DFT results

Crystal & Space group & Theory & Formation energy from the elements [eV/atom] & measured \\
\hline
rock-salt cadmium sulfide & Fm-3m, No. 225 & HSE & -0.64 & CdS (P63mc): formation enthalpy -155 kJ/mol (298 K) \\
La2ZnIrO6 & P21/c & r²SCAN & -2.48 & - \\